Computed values

* low-cristobalite SiO$_2$ (101) facet terminated by single silanols at 4.9/nm², adsorbed product of the step O-AlMe(OiPr)* + O3 → O-Al(OiPr)(CH2-OOOH)* (earlier: AlMe2(OiPr) monomer binds at O-H and loses Me as CH4), coverage 0.61 per nm²: r²SCAN on r²SCAN+rVV10 geometries (remark: the product may have lower forms) adsorption-induced vacuum level shift ΔE$_{vac}$ (relative to the surface without adsorbate) -0.24 eV
* clean InP(110) surface, reacted HBr (split into Br (on In) and H (on P)), coverage 0.68 per nm²: r²SCAN on r²SCAN+rVV10 geometries (remark: other products may be lower) adsorption-induced vacuum level shift ΔE$_{vac}$ (relative to the surface without adsorbate) 0.31 eV